OH-terminated α-cristobalite SiO<sub>2</sub>(101) with 4.9 single Si-OH groups per nm², band of the Hf-N stretch of NH bonded to C and Hf (one mode per cell) at the reacting site after the step O-HfCl3* + MeNH2 → O-HfCl2(NHMe)* + HCl (earlier: HfCl4 binds at O-H and loses Cl as HCl), 1.6 nm² cell by DFT-PBEsol (remark: not checked against measurements; another conformer than in r2SCAN+rVV10; the product may have lower forms; less sure, as it couples to atoms that were held; rough, from few k-points) → infrared intensity per cell, sum of the two in-plane polarizations 110 km/mol